Simulation summary

| Crystal | Space group | System | Functional | Remark | Result |
|---|---|---|---|---|---|
| HCl adsorbed at 4.1 nm⁻² on hydroxylated bixbyite Y$_2$O$_3$(111) bearing 3.1 bridge-bonded OH per nm² | - | 1.94 nm² surface cell | RPBE//r2SCAN+rVV10 | a rebuilt layer, which a real surface needn't reach | ΔV$_{vac}$ relative to the unmodified surface, referenced to the bulk-like potential in the slab interior 1.04 eV |
| α-germanium | - | ($\mathrm{H_{i}}$–$\mathrm{C_{Ge}}$) defect complex, at the measured lattice, charge 0, spin 1/2, about C3v symmetry, nucleus: C with 1 H at 1.11 Å and 3 Ge at 2.05 to 2.06 Å, part of the defect, 3.28 Å from the atom with the most spin | r2SCAN on HSE06 geometries | in a test radical the isotropic part was over 25% off the all-electron value | isotropic ¹³C hyperfine coupling constant 91.1 MHz; ¹³C anisotropic hyperfine parameter b (A∥ = a + 2b) 7.71 MHz |
| c-silicon | - | ($\mathrm{Sn_{Si}}$–$\mathrm{Ga_{Si}}$) defect complex, net spin moment: 0 μB for charge +1, 1 μB for charge 0 | HSE06 hybrid DFT | one charge would lose its carrier to a band | donor level (+/0) above E$_v$ -0.11 eV; donor level (+/0) below E$_c$ 1.24 eV |
| short-circuited W(110)/Hf$_{0.5}$Zr$_{0.5}$O$_2$(001)/W(110) capacitor with a polar Pca2_1 film | - | 8 cation planes thick, ordered alloy, bcc W strained to fit the film, abrupt single-domain model, polarization counted from cubic fluorite, with W in place of all the outermost cations and 1 O added for each outermost cation at its top interface, polarized toward the top interface | RPBE on r2SCAN+rVV10 geometries | not checked against measurements | E$_z$ in the film (+z along the out-of-plane polarization) -0.1 MV/cm |
| coherent epitaxial film of Al$_{0.25}$Ga$_{0.75}$N on the (0001) surface of GaN | - | Al atom (bonded to 3 N at 1.86 Å; 2.1 Å from the defect's centre; 0.9 Å into the Al0.25Ga0.75N from the interface at the N face (000-1) of GaN) at an N vacancy (charge +1; 1.6 Å into the Al0.25Ga0.75N from the interface at the N face (000-1) of GaN) in a stack | HSE06 ΔSCF | atoms' shifts narrowly missed their lab check; one small model of the interface; the alloy is an ordered stand-in; the frozen core made Al's shifts 12% off in test molecules | Al 2p binding energy shift referenced to the average in the interior of defect-free Al$_{0.25}$Ga$_{0.75}$N 0.81 eV |
| amorphous InGaZnO4 (cooled at 270 K/ps) | - | O atom (neighbours Zn at 1.99 Å (which has 3 O), Ga at 1.99 Å (5 O), Ga at 2.05 Å (5 O), In at 2.20 Å (6 O); 2.74 Å from the defect) at an O vacancy (charge 0; the missing O was bonded to 1 Ga and 2 Zn; nearest metals Ga at 1.5 Å, Zn at 1.7 Å, Zn at 1.9 Å, Ga at 2.7 Å and Ga at 2.7 Å) | r2SCAN with a full core hole | such values missed their lab check; a learned potential made the glass; includes a lasting rearrangement of the glass | shift in the O K-edge absorption threshold with respect to the same atom without the defect 0.20 eV; shift of the intensity-weighted mean energy of the O K-edge absorption vs. the same atom with the defect absent -0.40 eV |
| Co | P63/mmc | interstitial He at the prismatic ⟨a⟩ edge dislocation, Burgers vector 1/3⟨11-20⟩, line along [0001], glide plane (1-100), one defect per 8.2 Å of line | RPBE | - | shortest bond length of He at the dislocation core 2.11 Å; Hirshfeld moment on the He atom at the dislocation core 0.01 μB; lowest-energy site to core center distance 2.0 Å; excess Voronoi volume of its most stable site in the clean dislocation core 8.6 % |
| a bilayer of GaSe-type GaInS2 (S-Ga-In-S from the bottom) on HfSe2 in AbC CbbC stacking | - | sites lettered from the bottom, anions in capitals, strained to a common lattice | rev-vdW-DF2 | not checked against measurements; sensitive to the choice of valence shells | energy relative to AbC AccA stacking 74.18 meV per unit cell; spacing of the atomic planes bounding the van der Waals gap 3.673 Å |
| zinc-blende ZnTe | - | $\mathrm{Cl_{Te}}$, lowest-energy configuration for each charge state | HSE06 hybrid DFT | not checked against measurements | lowest principal value of the elastic dipole tensor for q = +1, E$_F$ = E$_{VBM}$ (positive = expansive) 0.0 eV; intermediate principal value of the elastic dipole tensor (positive = expansive) for charge state +1, Fermi level at the VBM 0.0 eV; maximum eigenvalue of the elastic dipole tensor P$_{ij}$ for q = +1 and E$_F$ = E$_{VBM}$ (positive = expansive) 3.0 eV |
| gallium zinc oxide (amorphous, 2 Ga per 1 Zn) | - | O atom (bonded to 3 Ga; 2.79 Å from the defect) at interstitial H (charge -1; as H on metal; nearest metals Ga at 1.5 Å, Zn at 2.2 Å, Ga at 2.7 Å, Ga at 3.2 Å and Zn at 3.7 Å) | r2SCAN meta-GGA | not checked against measurements; a learned potential made the glass; usually not the lowest form at this charge; without the cell's charged background, about 0.2 eV higher per unit of positive charge; with the core hole its sign may differ | initial-state ΔBE(O 1s) vs. the O mean in the defect-free film 0.05 eV; initial-state O 1s core-level binding energy shift relative to the same atom in the defect-free structure -0.29 eV |
| a-SiO$_2$ with 4.1 surface OH sites per nm² | - | band of the symmetric C-H stretch of CH3 bonded to O (one mode per cell) at the reacting site after the step O-H* + SiMe3(OMe) → O-SiMe2(OMe)* + CH4, cell area 1.5 nm² | GGA-PBEsol | not checked against measurements; one small patch, and a learned potential made the glass; the product may have lower forms; rough, from few k-points | infrared band strength per cell, summed over the two in-plane axes 32 km/mol |
| near-interface V_O plus F for SiO$_2$ on Si(001) (interface model 2) | - | 0.8 Å from interface 1 on the Si side | TASK | one site in one model; a metastable level in HSE06; the passivant doesn't stay bonded at the defect; the same calculation in HSE06 missed its lab check | ε(+1/0) − E$_{VBM}$, Si 0.46 eV; ε(0/-1) − E$_{VBM}$, Si 0.34 eV |